Calculated properties

When Cs2LuAgBr6 in Fm-3m is calculated with HSE06, the computed direct band gap is 4.592 eV.

When primitive-mixed CuAu SnZnCu2S4 ((001) biaxial strain, ε = -3.6%) is calculated with HSEsol, the computed direct band gap is 1.246 eV, the E_strain is 16.01 meV/atom and the average in-plane stress (tensile positive) is -3.746 GPa.